We ran DFT (r2SCAN) on TlBi3V2O10 (P1) and found that its nearest neighbours (V–O) is 1.65 Å, its nearest neighbours (Bi–O) is 2.14 Å and its nearest neighbours (Tl–O) is 2.66 Å.

We ran r2SCAN+rVV10 on HgGa2Te3S (P1) and found that its nearest neighbours (Ga–S) is 2.30 Å, its nearest neighbours (Ga–Te) is 2.62 Å and its nearest neighbours (Hg–S) is 2.65 Å.